First-principles data

At the DFT (PBEsol) level, the (11-20) surface of RbPbTlBr6 (P312) (11.3 Å film) shows an E_vac − E_VBM of 6.62 eV.

According to DFT (PBEsol), AuRbSeS2 (C2/c) has a bulk modulus K of 15 GPa.

According to r2SCAN meta-GGA, Cd on the Mg site (site 3 of 3) in Sn3Mg4Ba2Ge (C222) (1 out of 12) has a N(E) within ~0.4 eV of E_F of 0.272 states/eV per atom.

At the HSE06 hybrid DFT level, the Sc5SeS5 (0 1 0) surface (P-1) (10.9 Å thick) (remark: doubtful) shows a work function φ of 3.27 eV.

According to r2SCAN+rVV10, an atomically thin sheet of 2H-SnS2 (2L) has a m_e* of 0.39 m_e.

According to PET-OMat-S (machine-learned potential), W2VNbO10 (C2) (remark: doubtful: the cell and its end members may not have kept one structure) has an energy relative to the composition-weighted average of NbWO5 and VWO5 in their C2/c forms of 15.11 meV atom⁻¹.

According to r2SCAN+SOC, a neutral Sn vacancy in Y3NiGa3Sn2 (P31m) (27-atom cell) has a N(E) within ~0.4 eV of E_F of 0.465 states/eV per atom.

According to DFT (PBEsol), the CrMo (1 1 0) surface (Pm-3m) (6.3 Å thick) has a N(E) within ~0.2 eV of E_F of 1.229 states/eV per atom.